Computed values

Ru3P2 (P-3m1) / PET-OMAD-S (machine-learned potential) / stiffness matrix element C44 134.0 GPa / ν_VRH 0.344 / longitudinal acoustic velocity (polycrystalline average) 6.106 km/s / speed of sound (shear waves, polycrystal) 2.979 km/s / elastic Debye temperature θD 418.6 K
Co4PtHf (F-43m) / DFT (PBEsol) / heat of formation -0.37 eV atom⁻¹